Task: estimate the RPBE//r²SCAN+rVV10 result for the etch step (*Ge)2(*GeI)GeI + I(g) → (*Ge)2GeI2 + *GeI• (I• breaking the Ge-Ge dimer bond) on Ge(100)-(2×1), with one I on each dimer atom (1.28 nm² cell) (remark: not checked against measurements; without the halogen atom's spin-orbit coupling).
Answer: E_ads before reaction (negative = bound) -0.31 eV

Task: estimate the HSE06-D3(BJ)//r²SCAN+rVV10 result for the reaction O-InCl2* + H2O → O-InCl(OH)* + HCl (co-reactant's ligand exchange; following O-H* + InCl3 → O-InCl2* + HCl; the grafted In is bonded to one O and two OH of the surface) on hydroxylated β-Ga2O3(010), with 5.8 terminal OH and 5.8 bridging OH per nm² (1.37 nm² cell) (remark: not checked against measurements).
Answer: E_ads before reaction (negative = bound) -0.78 eV, energy of reaction between isolated reactants and isolated products 0.52 eV, product-complex energy relative to the separated reactants (products adsorbed, not yet desorbed) 0.17 eV and desorption energy of the volatile product 0.35 eV

Q: What does rev-vdW-DF2//r²SCAN+rVV10 give for the ligand transfer F* + B(CH3)3 → CH3* + BF(CH3)2, which hands CH3 to a top Al atom (originally bonded to 2 O and 2 F) on (0001) surface of fluorinated α-Al2O3, 10.2 F atoms/nm² (cell area 1.37 nm²) (remark: not checked against measurements; the starting site has a lower form)?
A: The E_ads before reaction (negative = bound) is -0.24 eV, the E_rxn, isolated reactants to isolated products is 0.04 eV, the final-state energy before desorption, relative to the separated reactants is -0.10 eV and the energy to desorb the gaseous product is 0.14 eV.

Task: estimate the rev-vdW-DF2//r²SCAN+rVV10 result for the reaction Ga(CH3)3(g) → Ga(CH3)2* + CH3* (dissociative adsorption; Ga(CH3)2 goes to the As atom and CH3 to the Ga atom) at two bonded surface atoms (bare Ga and bare As) on bare GaAs(110) with an in-plane strain of +1.5% (surface supercell of 1.39 nm²) (remark: not checked against measurements).
Answer: E_ads before reaction (negative = bound) -0.78 eV and energy of reaction, from isolated reactants to product -1.18 eV

Q: What does RPBE//r²SCAN+rVV10 give for the etch step (*O)3Si(NH2) + HCl(g) → (*O)2SiCl(NH2) + *OH (HCl breaking the Si-O back bond) on α-cristobalite SiO2(101) surface with 4.9 single silanols/nm² (in-plane cell area of 1.63 nm²) (remark: not checked against measurements; a proton is already shared or passed in the adsorbed state)?
A: The adsorption energy E_ads before reaction (negative = exothermic) is -0.48 eV.

Q: What does rev-vdW-DF2//r²SCAN+rVV10 give for the reaction O-H* + SiH3(NiPr2) → O-SiH3* + HNiPr2 (first ligand exchange) on OH-terminated 4H-SiC(0001) (one OH per surface Si) (surface supercell of 0.98 nm²) (remark: not checked against measurements; on the hexagonally stacked one of this polytype's two terraces)?
A: The E_ads before reaction (negative = bound) is -0.44 eV and the energy of reaction between isolated reactants and isolated products is -0.52 eV.

Task: estimate the HSE06-D3(BJ)//r²SCAN+rVV10 with a ωB97M-V cluster correction result for the reaction SiH4(g) + Cl* → SiH3* + HCl(g) (exchange with a surface group; the two bonds swap partners) at a surface Si atom on (111)-oriented Si surface capped with Cl atoms (simulation cell of area 1.15 nm²) (remark: not checked against measurements).
Answer: adsorption energy E_ads of the reactant (negative = exothermic) -0.17 eV, E(separated products) − E(separated reactants) 0.64 eV, reaction energy ΔE from non-interacting reactants to adsorbed products, desorption not included 0.47 eV and energy of desorption of the volatile reaction product 0.17 eV

Q: What does r²SCAN+rVV10 give for the etch step *ZrBr + HBr(g) → *ZrBr-Br + H (on 1 O), where Br is shared with Zr (HBr splitting its H-Br bond; once the site has reacted with 1 HBr) on adsorbate-free monoclinic ZrO2(001) (in-plane cell area of 1.07 nm²) (remark: not checked against measurements; the surface is metastable, as it has a lower form)?
A: The adsorption energy E_ads before reaction (negative = exothermic) is -0.51 eV and the ΔE_rxn from isolated reactants to product is -1.36 eV.